Calculated properties

r2SCAN+rVV10 gives ZrMnAl [Amm2] (remark: the magnetic order is undecided) a max. atomic moment of 3.44 μ_B, a spontaneous magnetization of 0.26 T, a magnitude of the spin polarization at the Fermi level of 0.00 % and an energy gain of the FM state over the most stable alternative spin configuration of -13 meV per magnetic atom.
HSE06 hybrid DFT gives MoSn₂O₆ [No. 136] a max. atomic moment of 1.09 μ_B, a spontaneous magnetization of 0.00 T and an energy gain of the FM state over the most stable alternative spin configuration of -10 meV per magnetic atom.
r2SCAN meta-GGA gives NiSeO₄ (nickel selenate) [No. 63] a max. atomic moment of 1.66 μ_B, a spontaneous magnetization of 0.00 T and an energy gain of the FM state over the most stable alternative spin configuration of -21 meV per magnetic atom.
HSE06 hybrid DFT gives PdNaF₃ [No. 2] a max. atomic moment of 1.45 μ_B, a spontaneous magnetization of 0.00 T and an energy gain of the FM state over the most stable alternative spin configuration of -5 meV per magnetic atom.
r2SCAN meta-GGA predicts that CuFe₂Ge₂ [No. 62] has a max. atomic moment of 2.65 μ_B, a spontaneous magnetization of 0.00 T, a magnitude of the spin polarization at the Fermi level of 0.00 % and an energy gain of the FM state over the most stable alternative spin configuration of -78 meV per magnetic atom.
r2SCAN+U predicts that Sc3VO6 [Ibca] (remark: the magnetic order is undecided) has a max. atomic moment of 1.55 μ_B, a spontaneous magnetization of 0.00 T and an energy gain of the FM state over the most stable alternative spin configuration of 0.0 meV per magnetic atom.
r2SCAN meta-GGA predicts that Mn₃NbHf₂ [No. 38] (remark: the magnetic order is undecided) has a max. atomic moment of 3.25 μ_B, a spontaneous magnetization of 0.00 T and a magnitude of the spin polarization at the Fermi level of 0.00 %.
r2SCAN meta-GGA gives Gd6FeBi2 [P-62m] a max. atomic moment of 7.52 μ_B, a spontaneous magnetization of 2.05 T and an energy gain of the FM state over the most stable alternative spin configuration of -129 meV per magnetic atom.
r2SCAN+U gives CsO₃ (cesium ozonide) [No. 14] (remark: the magnetic order is undecided) a max. atomic moment of 0.29 μ_B, a spontaneous magnetization of 0.00 T and an energy gain of the FM state over the most stable alternative spin configuration of 0.0 meV per magnetic atom.
HSE06 hybrid DFT predicts that Ni₃LiO₄ [No. 12] (remark: the magnetic order is undecided) has a max. atomic moment of 1.68 μ_B and a spontaneous magnetization of 0.00 T.
r2SCAN+U predicts that V₂Ti₂O₇ [No. 2] has a max. atomic moment of 1.46 μ_B, a spontaneous magnetization of 0.00 T and an energy gain of the FM state over the most stable alternative spin configuration of -34 meV per magnetic atom.
r2SCAN+U predicts that Cu₅Na₂Si₄O₁₄ [No. 2] has a max. atomic moment of 0.72 μ_B, a spontaneous magnetization of 0.00 T and an energy gain of the FM state over the most stable alternative spin configuration of -7 meV per magnetic atom.
r2SCAN+U predicts that Mo₃Ba₄O₁₀ [No. 139] has a max. atomic moment of 1.06 μ_B, a spontaneous magnetization of 0.00 T and an energy gain of the FM state over the most stable alternative spin configuration of -142 meV per magnetic atom.
r2SCAN meta-GGA predicts that Co₂LaAsN [No. 63] has a max. atomic moment of 1.43 μ_B, a spontaneous magnetization of 0.00 T, a magnitude of the spin polarization at the Fermi level of 0.00 % and an energy gain of the FM state over the most stable alternative spin configuration of -20 meV per magnetic atom.
r2SCAN+U gives manganocolumbite (manganese niobate) a max. atomic moment of 4.21 μ_B, a spontaneous magnetization of 0.00 T and an energy gain of the FM state over the most stable alternative spin configuration of -1 meV per magnetic atom.
r2SCAN meta-GGA predicts that Co₃Fe₄ [No. 166] has a max. atomic moment of 2.87 μ_B, a spontaneous magnetization of 2.43 T, a magnitude of the spin polarization at the Fermi level of 42 % and an energy gain of the FM state over the most stable alternative spin configuration of 155 meV per magnetic atom.